Simulation summary

ZrW2MoN4 (P2/m) | DFT-PBEsol | formation energy: -0.77 eV atom⁻¹
AlBiO4 (P-421m) | BLYP (remark: doubtful: it includes the strain energy of another functional's geometry) | formation energy: -1.46 eV atom⁻¹
SnTa2CGe2 (P3m1) | DFT (LDA) (remark: doubtful: it includes the strain energy of another functional's geometry) | formation energy: 0.38 eV atom⁻¹
ordered Ge0.25Si0.75O2 (P312), P312 configuration, 50% heteroatomic pairs | DFT-PBE (remark: doubtful: it includes the strain energy of another functional's geometry) | formation energy: -2.49 eV atom⁻¹
CdZnSSe (P3m1) | DFT-PBE | formation energy: -0.63 eV atom⁻¹
Au3PS3 (R3c) | PET-OMat-S (machine-learned potential) | formation energy: -0.07 eV atom⁻¹
Ti3Mo3Co7 (R3m) | DFT-PBEsol | formation energy: -0.26 eV atom⁻¹
CuBSi (P63/mmc) | MACE-MPA-0 (machine-learned potential) | formation energy: 0.37 eV atom⁻¹
A15 V3Al | DFT-PBE | formation energy: -0.15 eV atom⁻¹
Co5Ag6Ni (P3m1) | DFT-PBE | formation energy: 0.29 eV atom⁻¹
Ta5W5N12 (P321) | MACE-MPA-0 (machine-learned potential) | formation energy: -0.74 eV atom⁻¹
Ti3Pb2S2 (R-3m) | DFT-PBEsol | formation energy: -0.66 eV atom⁻¹
SiTa (I-4m2) | PET-OMAD-S (machine-learned potential) | formation energy: 0.09 eV atom⁻¹
Cs2InAlH6 (Fm-3m) | DFT-PBEsol | formation energy: -0.15 eV atom⁻¹
RuCoNiSi6 (P3m1) | revTPSS (remark: doubtful: it includes the strain energy of another functional's geometry) | formation energy: -0.44 eV atom⁻¹
Sb2POBr (P4/nmm) | DFT-PBEsol | formation energy: -0.62 eV atom⁻¹
Sc4YN5 (Immm) | DFT (LDA) (remark: doubtful: it includes the strain energy of another functional's geometry) | formation energy: -2.22 eV atom⁻¹
Sc5AlN6 (P2/m) | optB88-vdW (remark: doubtful: it includes the strain energy of another functional's geometry) | formation energy: -2.09 eV atom⁻¹
Sn3C3Si2 (P3m1) | DFT (LDA) | formation energy: 0.80 eV atom⁻¹
Si2CGe (P-4m2) | DFT-PBE (remark: doubtful: it includes the strain energy of another functional's geometry) | formation energy: 0.33 eV atom⁻¹
MoPt2-type WPt2 | vdW-DF-cx | formation energy: -0.36 eV atom⁻¹
Hf5InN6 (C2/m) | DFT-PBE (remark: doubtful: it includes the strain energy of another functional's geometry) | formation energy: -1.23 eV atom⁻¹
NbZrP (Pnma) | DFT-PBE | formation energy: -0.86 eV atom⁻¹
AgCu5Sn6 (P-3m1) | AM05 | formation energy: -0.05 eV atom⁻¹